Simulation summary

compound  space group  case  method  remark  isotropic ⁴⁷Ti hyperfine coupling a [MHz]  axial ⁴⁷Ti hyperfine coupling b (A∥ = a + 2b) [MHz]  quadrupole coupling eQVzz/h of ⁴⁷Ti [MHz]  net spin on the atom (in its Voronoi cell) [electrons]
anatase TiO2  I41/amd  N on O's site next to Y on Ti's site, charge -1, spin 1/2, about C2v symmetry, nucleus: Ti with 5 O at 1.92 to 1.99 Å and 1 N at 1.97 Å, 1.97 Å from the atom with the most spin, mean of 2 alike  PBEsol on HSE06 geometries  this charge is never the stable one  3.86  -0.31  -8.91  -0.019